According to r²SCAN+D3(BJ), CuAsS4 [C2/m] has a density of 4.047 g/cm³, a mean distance to the nearest neighbour of 2.316 Å, a lattice constant a of 10.67 Å, a lattice constant b of 3.414 Å, a lattice constant c of 6.211 Å and a β of the conventional cell of 104.7 °.
At the HSE06+D3 level, C10H2F4O2Te [P-1] shows a density of 2.442 g/cm³, a mean distance to the nearest neighbour of 1.325 Å, a lattice constant a of 5.754 Å, a lattice constant b of 9.229 Å, a lattice constant c of 10.65 Å and a mean distance from the Te site to its 2 nearest neighbours of 2.045 Å.
According to r2SCAN, Pb4CuSe2Te3 [I4mm] has a density of 7.914 g/cm³, a mean distance to the nearest neighbour of 2.904 Å, a lattice constant a of 4.419 Å, a lattice constant c of 30.80 Å and a mean distance from the Cu site to its 6 nearest neighbours of 2.950 Å.
According to r2SCAN, MgRuPtIn [P4/mmm] has a density of 11.16 g/cm³, a mean distance to the nearest neighbour of 2.745 Å, a lattice constant a of 4.547 Å, a lattice constant c of 12.53 Å and a mean distance from the Ru site to its 8 nearest neighbours of 2.740 Å.
According to r2SCAN, Sr2YO3 [P-3m1] (P3m1 chemical order, 17% hetero-pairs) has a density of 5.453 g/cm³, a mean distance to the nearest neighbour of 2.487 Å, a lattice constant a of 3.540 Å and a lattice constant c of 17.52 Å.
At the r2SCAN level, Ti5Si [Cmmm] shows a density of 4.592 g/cm³, a mean distance to the nearest neighbour of 2.733 Å, a lattice constant a of 3.907 Å, a lattice constant b of 12.97 Å, a lattice constant c of 3.817 Å and a mean distance from the Si site to its 12 nearest neighbours of 2.814 Å.
According to r2SCAN, Pd6FeAl2 [Fmmm] has a density of 9.609 g/cm³, a mean distance to the nearest neighbour of 2.561 Å, a lattice constant a of 4.147 Å, a lattice constant b of 10.01 Å, a lattice constant c of 12.47 Å and a mean distance from the Fe site to its 12 nearest neighbours of 2.690 Å.
According to HSE06, YVSe4 [I4_1/a] has a density of 5.072 g/cm³, a mean distance to the nearest neighbour of 2.385 Å, a lattice constant a of 6.376 Å, a lattice constant c of 14.68 Å and a mean distance from the Se site to its first shell of neighbours of 2.274 Å.
At the r2SCAN level, PdAl6 [P4/mmm] shows a density of 3.819 g/cm³, a mean distance to the nearest neighbour of 2.632 Å, a lattice constant a of 4.058 Å, a lattice constant c of 7.086 Å and a mean distance from the Al site to its first shell of neighbours of 2.781 Å.
At the PBEsol level, IrAg6 [I4/mmm] shows a density of 12.32 g/cm³, a mean distance to the nearest neighbour of 2.786 Å, a lattice constant a of 2.786 Å, a lattice constant c of 29.15 Å and a mean distance from the Ir site to its 12 nearest neighbours of 2.810 Å.
At the r²SCAN+rVV10 level, carbon disulfide (CS2) [Pa-3] shows a density of 2.853 g/cm³, a mean distance to the nearest neighbour of 2.142 Å, a lattice constant a of 5.618 Å and a shortest distance from C to another atom of 2.373 Å. Measurements on CS2 (phase not stated) find a density of 1.5539 g/cm³ (157.5 K).
At the PBEsol level, neptunium monophosphide (NpP) [P-6m2] shows a density of 10.52 g/cm³, a mean distance to the nearest neighbour of 2.787 Å, a lattice constant a of 3.685 Å, a lattice constant c of 3.599 Å and a shortest distance from Np to another atom of 2.787 Å.
According to r2SCAN, In3S4 [Fd-3m] (+0.5% uniaxial strain along [001]) has a density of 4.647 g/cm³, a mean distance to the nearest neighbour of 2.588 Å, a shortest distance from In to its first shell of neighbours of 2.555 Å, a longest distance from In to its first shell of neighbours of 2.679 Å and a mean transverse strain of -0.210 %.
According to r2SCAN, cubic perovskite PbSnO3 [Pm-3m] has a density of 9.136 g/cm³, a mean distance to the nearest neighbour of 2.209 Å, a lattice constant a of 4.081 Å and a mean distance from the Sn site to its 6 nearest neighbours of 2.040 Å. Measurements on PbSnO3 (phase not stated) find a density of 8.1 g/cm³.
According to r2SCAN, Ag2CuInS4 [Aem2] has a density of 4.940 g/cm³, a mean distance to the nearest neighbour of 2.366 Å, a lattice constant a of 7.997 Å, a lattice constant b of 7.887 Å and a lattice constant c of 11.13 Å.
At the r2SCAN level, pyrochlore Lu2V2O7 (spins antiparallel between neighbouring (001) planes) shows a density of 7.673 g/cm³ and a mean distance to the nearest neighbour of 1.991 Å.
According to r2SCAN, Fe2Co4AlZn [P4/nmm] has a density of 8.045 g/cm³, a mean distance to the nearest neighbour of 2.443 Å, a lattice constant a of 4.010 Å, a lattice constant c of 11.29 Å and a mean distance from the Zn site to its 8 nearest neighbours of 2.457 Å.
According to PBEsol, BaAuNiF6 [C2] has a density of 5.625 g/cm³, a mean distance to the nearest neighbour of 2.054 Å, a lattice constant a of 5.938 Å, a lattice constant b of 9.551 Å, a lattice constant c of 5.286 Å and a β of the conventional cell of 93.30 °.
At the r²SCAN+rVV10 level, Sc2MgGeO5 [P3m1] shows a density of 4.094 g/cm³, a mean distance to the nearest neighbour of 2.122 Å, a lattice constant a of 3.183 Å, a lattice constant c of 12.34 Å and a mean distance from the Mg site to its 6 nearest neighbours of 2.162 Å.
According to r2SCAN, ZnAsP [I2_12_12_1] has a density of 4.757 g/cm³, a mean distance to the nearest neighbour of 2.355 Å, a lattice constant a of 4.296 Å, a lattice constant b of 7.183 Å, a lattice constant c of 7.750 Å and a mean distance from the Zn site to its 4 nearest neighbours of 2.503 Å.
According to PBEsol, Rb3OsSe4 [I4/mmm] has a density of 5.200 g/cm³, a mean distance to the nearest neighbour of 2.789 Å, a lattice constant a of 8.256 Å, a lattice constant c of 7.145 Å and a mean distance from the Se site to its first shell of neighbours of 2.386 Å.
According to r2SCAN, Ag5Cd2 [P-1] has a density of 10.00 g/cm³, a mean distance to the nearest neighbour of 2.907 Å, a lattice constant a of 5.069 Å, a lattice constant b of 5.108 Å, a lattice constant c of 5.144 Å and a mean distance from the Cd site to its 12 nearest neighbours of 2.955 Å.
At the HSE06+D3 level, Bi2Y2Te3S3 [Pm] shows a density of 5.911 g/cm³, a mean distance to the nearest neighbour of 2.792 Å, a lattice constant a of 7.150 Å, a lattice constant b of 4.162 Å, a lattice constant c of 10.28 Å and a β of the conventional cell of 99.29 °.
According to r2SCAN, ScSeTe [P-1] has a density of 5.207 g/cm³, a mean distance to the nearest neighbour of 2.709 Å, a lattice constant a of 4.125 Å, a lattice constant b of 5.811 Å, a lattice constant c of 7.407 Å and a mean distance from the Te site to its 4 nearest neighbours of 2.978 Å.